Computed values

At the BSE on r2SCAN level, Ni2In-type CaF$_{2}$ shows a F K-edge linear dichroism of 2.29 Mb and a BSE core-exciton binding energy of the first F K-edge peak of 1.1 eV. According to BSE on r2SCAN, Rb$_{2}$PdF$_{6}$ [P6$_{3}$mc] has a F K-edge linear dichroism of 0.45 Mb and a BSE core-exciton binding energy of the first F K-edge peak of 4.6 eV. According to BSE on r2SCAN, trigonal Li$_{2}$ZrF$_{6}$ has a F K-edge linear dichroism of 0.09 Mb and a BSE core-exciton binding energy of the first F K-edge peak of 4.0 eV. At the BSE on r2SCAN level, AgVOF$_{4}$ [P2$_{1}$/c] shows a F K-edge linear dichroism of 1.77 Mb and a BSE core-exciton binding energy of the first F K-edge peak of 2.8 eV. According to BSE on r2SCAN, Li$_{2}$CaHfF$_{8}$ [I$\bar{4}$] has a F K-edge linear dichroism of 1.09 Mb and a BSE core-exciton binding energy of the first F K-edge peak of 0.8 eV. At the BSE on r2SCAN level, KSn(SO$_{4}$)F [P$\bar{1}$] shows a F K-edge linear dichroism of 2.97 Mb and a BSE core-exciton binding energy of the first F K-edge peak of 1.6 eV. According to BSE on r2SCAN, SrBiS$_{2}$F [P4/nmm] has a F K-edge linear dichroism of 0.429 Mb and a BSE core-exciton binding energy of the first F K-edge peak of -2.5 eV. According to BSE on r2SCAN, Na$_{3}$RhF$_{6}$ [Fm$\bar{3}$m] has a F K-edge linear dichroism of 0.00 Mb and a BSE core-exciton binding energy of the first F K-edge peak of 4.5 eV. According to BSE on r2SCAN, β-BaZrF$_{6}$ has a F K-edge linear dichroism of 0.87 Mb and a BSE core-exciton binding energy of the first F K-edge peak of 3.4 eV. At the BSE on r2SCAN level, NaAsF$_{6}$ [R$\bar{3}$] shows a F K-edge linear dichroism of 0.17 Mb and a BSE core-exciton binding energy of the first F K-edge peak of 4.8 eV. According to BSE on r2SCAN, SnB2O3F2 [P31m] has a F K-edge linear dichroism of 3.38 Mb and a BSE core-exciton binding energy of the first F K-edge peak of 1.0 eV. According to BSE on r2SCAN, Tl$_{3}$GaF$_{6}$ [Fm$\bar{3}$m] has a F K-edge linear dichroism of 0.00 Mb and a BSE core-exciton binding energy of the first F K-edge peak of 0.7 eV. At the BSE on r2SCAN level, LiMgAlF6 [P321] shows a F K-edge linear dichroism of 0.73 Mb and a BSE core-exciton binding energy of the first F K-edge peak of 0.7 eV. According to BSE on r2SCAN, CaPtF$_{6}$ [R$\bar{3}$] has a F K-edge linear dichroism of 0.16 Mb and a BSE core-exciton binding energy of the first F K-edge peak of 4.6 eV.